Calculations on vanadium (V, which isn't a vacancy) on Si's site next to interstitial C in 4H-SiC (P63mc) (4H polytype, charge +1, spin 1, on the quasi-cubic site of Si, about C3v symmetry, nucleus: Si with 4 C at 1.86 to 1.92 Å, 3.93 Å from the atom with the most spin, mean of 3 alike) with DD-PBE0 on HSE06 geometries (remark: the ground state is unsure; the isotropic part lacks core polarization) yield a ²⁹Si isotropic hyperfine coupling constant of -12.2 MHz and an anisotropic ²⁹Si hyperfine constant b (A∥ = a + 2b) of -1.80 MHz.